First-principles data

1. lateral Y diffusion within the coincidence-lattice interface of Rh(111) on Ti-terminated TiN(111), matched at 16:13 surface cells, rotated by 13.9°, TiN strained by -0.4% and -0.4%: PBEsol (remark: the same calculation in r2SCAN missed its lab check; an idealized interface) excess energy of Y on a substitutional site over the most favorable Y configuration there 0.00 eV, relative energy of the substitutional Y–vacancy pair on Rh sites, referenced to the most stable Y state there 1.01 eV